1. trigonal HfP2O6F2 (P-3m1), nanosheet, 2 monolayers: HISS+SOC ionization potential (IP) 10.00 eV
2. (11-20)-oriented hexagonal LiSrP surface (P63/mmc), slab thickness = 6.5 Å: TASK ionization potential (IP) 3.29 eV
3. NaAlP2Se6, As incorporated on the P sublattice (AsP) in a sheet, dopant: As, 12.5%: r2SCAN+rVV10 ionization potential (IP) 6.45 eV
4. (10-10)-oriented hexagonal Be3N2 surface (P63/mmc), slab thickness = 4.9 Å: SCAN+rVV10 ionization potential (IP) 5.28 eV